Task: estimate the HSE result for NiHfTe₂ (Cmce).
Answer: theoretical SOC-corrected band gap 0.00 eV

Task: estimate the r2SCAN+rVV10 result for HfSe₂S (P2₁/m).
Answer: average volume of hafnium atoms by Bader partitioning 12.4 Å^3, average volume of selenium atoms by Bader partitioning 27.0 Å^3 and average volume of sulfur atoms by Bader partitioning 22.8 Å^3

Q: What does r²SCAN give for Zn₃(VO)₂(PO₄)₄ (Fmm2)?
A: The V_zz(V) is -2.08 ×10²¹ V/m², the electric field gradient asymmetry η at the vanadium nucleus is 0.97, the absolute value of the nuclear quadrupole coupling constant of vanadium is 2.61 MHz and the highest ν_NQR(V) is 0.504 MHz.

Q: What does r²SCAN give for Hf₂NbVGe₂ (Immm) (remark: metallic, and in good metals electrons carry most of the heat)?
A: The bulk-to-shear modulus ratio is 1.93, the v_l is 5.15 km/s, the sound velocity v_T (shear mode) is 2.85 km/s, the average sound speed v_avg is 3.18 km/s, the Θ_D is 366 K and the theoretical minimum κ_L is 0.90 W m⁻¹ K⁻¹.

Q: What does r²SCAN give for AgMg₃S₄ (Pm-3m)?
A: The average volume of silver atoms by Bader partitioning is 16.0 Å^3, the average volume of magnesium atoms by Bader partitioning is 5.7 Å^3 and the average volume of sulfur atoms by Bader partitioning is 27.3 Å^3.

Q: What does r²SCAN give for ZrNiSi (Pnma)?
A: The DOS at the Fermi level is 0.16 per eV per atom.

Q: What does r²SCAN give for Tb₂Ni₂In (Cmmm)?
A: The rigidity modulus is 38.1 GPa, the tensile modulus is 99.3 GPa, the ν is 0.30, the density is 9.00 g/cc, the bulk modulus under hydrostatic loading is 84.1 GPa and the A_U is 0.87.

Q: What does r²SCAN give for FrY(SeO₄)₂ (P-3)?
A: The first-neighbor distance r(Se–O) is 1.62 Å, the first-neighbor distance r(Y–O) is 2.24 Å and the first-neighbor distance r(Fr–O) is 3.32 Å.

Q: What does r²SCAN give for Ta3C (R-3m)?
A: The reflectivity (450 nm) is 50 %, the reflectivity (550 nm) is 48 %, the reflectivity (633 nm) is 51 % and the reflectivity (650 nm) is 52 %.

Q: What does r²SCAN give for BaLaMgSbO₆ (F-43m)?
A: The 5p orbital population per Ba atom (occupied states) is 5.9, the band center ε_5p − E_VBM of occupied Ba states is -9.89 eV, the 5d orbital population per La atom (occupied states) is 1.1, the band center ε_5d − E_VBM of occupied La states is -2.25 eV, the 4f orbital population per La atom (occupied states) is 0.2 and the band center ε_4f − E_VBM of occupied La states is -1.41 eV.

Task: estimate the r²SCAN result for La6PdZn5 (Cmmm).
Answer: first-neighbor distance r(La–Zn) 3.17 Å and first-neighbor distance r(La–Pd) 3.19 Å

Q: What does r²SCAN give for Ir₂ZrAl (P4/mmm)?
A: The volume-specific absorption cross-section σ_abs/V of a small sphere in H₂O (400–700 nm) is 12 μm²/μm³ and the volume-specific absorption cross-section σ_abs/V of a small sphere in H₂O (700–1350 nm) is 8.7 μm²/μm³.

Q: What does r²SCAN give for Nb12SnSb3 (Pmmm)?
A: The stiffness coefficient c44 is 62.4 GPa, the stiffness coefficient c55 is 63.6 GPa and the stiffness coefficient c66 is 63.0 GPa.

Task: estimate the r²SCAN result for Ti2Rh3Ir3 (Pmmm).
Answer: product of resistivity and electron mean free path along the least favourable axis 8.49 ×10⁻¹⁶ Ω m²

Q: What does r²SCAN give for ZnInF₃ (Pm-3m)?
A: The mean Bader effective charge Q_B of Zn is 1.51 e, the mean Bader effective charge Q_B of In is 0.96 e and the mean Bader effective charge Q_B of F is -0.82 e.

Task: estimate the r²SCAN result for Zr6IrN4 (Cmcm).
Answer: theoretical VBM–CBM gap 0.00 eV